Computed values

Ga3BP4 (space group Amm2) was studied in r2SCAN meta-GGA, where its lattice constant a equals 3.691 Å, its lattice constant b equals 7.403 Å and its lattice constant c equals 10.53 Å. Within r2SCAN meta-GGA, Pb substituting for Mn (Pb_Mn) in L21 AlCo2Mn (25% Pb doping) is found to have a lattice constant a of 5.791 Å, a mean distance from the doped site to its 8 nearest neighbours of 2.573 Å and a change in volume per atom of 7.045 %. ordered Ge0.25Si0.75 (space group No. 115) was studied in r2SCAN meta-GGA, where its lattice constant a equals 3.888 Å and its lattice constant c equals 16.46 Å. SrLa2Ni9 (space group R-3m) was studied in DFT (PBEsol), where its lattice constant a equals 5.005 Å and its lattice constant c equals 24.38 Å. Within r2SCAN meta-GGA, Hf substituting for Ta (Hf_Ta) (site 2 of 2) in C3Si2Ta (space group No. 8) (1/6 substitution) is found to have a lattice constant a of 12.01 Å, a lattice constant b of 3.187 Å, a lattice constant c of 7.685 Å, a mean distance from the doped site to its 4 nearest neighbours of 2.121 Å and a change in volume per atom of 0.625 %. Pb substituting for Si (Pb_Si) (site 2 of 2) in BeMgP4Si2 (space group No. 82) (1/10 substitution) was studied in r2SCAN meta-GGA, where its lattice constant a equals 5.404 Å, its lattice constant c equals 10.48 Å, its mean distance from the doped site to its 4 nearest neighbours equals 2.586 Å and its change in volume per atom equals 2.152 %. AlCuMg3PtY3 (space group No. 143) was studied in r2SCAN meta-GGA, where its lattice constant a equals 7.755 Å and its lattice constant c equals 3.845 Å. Within r2SCAN meta-GGA, Cs2F5NbORb (space group No. 107) is found to have a lattice constant a of 6.674 Å and a lattice constant c of 9.358 Å. Within r2SCAN meta-GGA, Ca substituting for Sr (Ca_Sr) in NPtSbSr2 (space group No. 123) (1/12 substitution) is found to have a lattice constant a of 5.692 Å, a lattice constant c of 3.765 Å, a mean distance from the doped site to its 2 nearest neighbours of 2.799 Å and a change in volume per atom of -0.902 %. Pd4AuIn (space group C2/m) was studied in r2SCAN meta-GGA, where its lattice constant a equals 8.918 Å, its lattice constant b equals 3.940 Å, its lattice constant c equals 5.771 Å, its density equals 12.73 g/cm³, its mean distance to the nearest neighbour equals 2.811 Å and its β of the conventional cell equals 108.4 °. Within DFT (PBEsol), a (001) thin film of InTi3 (approximately 10 Å in thickness, {10-10}-oriented with respect to the parent hexagonal axes) is found to have a lattice constant a of 4.739 Å, a lattice constant b of 5.655 Å, a mean distance to the nearest neighbour of 2.797 Å and a height between the outermost atoms of 8.855 Å. Co substituting for Zn (Co_Zn) in ilmenite-type zinc metagermanate (space group No. 148) (1/8 substitution) was studied in r2SCAN meta-GGA, where its lattice constant a equals 4.966 Å, its lattice constant c equals 13.85 Å, its mean distance from the doped site to its 3 nearest neighbours equals 2.015 Å and its change in volume per atom equals -0.040 %. A (10-11) thin film of In2Ti3 (approx. thickness: 8 Å, orientation: {411} (parent cubic basis)) was studied in DFT (PBEsol), where its lattice constant a equals 4.651 Å, its lattice constant b equals 10.12 Å, its mean distance to the nearest neighbour equals 2.798 Å and its height between the outermost atoms equals 6.870 Å. Within r2SCAN meta-GGA, AgCu3In (space group P-1) is found to have a lattice constant a of 4.859 Å, a lattice constant b of 4.985 Å and a lattice constant c of 6.747 Å. Within r2SCAN meta-GGA, Mo substituting for Zn (Mo_Zn) in zinc telluride (1/16 substitution) is found to have a lattice constant a of 6.120 Å, a mean distance from the doped site to its 4 nearest neighbours of 2.649 Å and a change in volume per atom of 0.311 %. Within r2SCAN meta-GGA, In substituting for Ga (site 3 of 4) in Ga6PSb5 (space group Pmm2) (1 in 24) is found to have a lattice constant a of 4.267 Å, a lattice constant b of 12.85 Å, a lattice constant c of 6.012 Å, a mean distance from the doped site to its 4 nearest neighbours of 2.768 Å and a change in volume per atom of 0.888 %.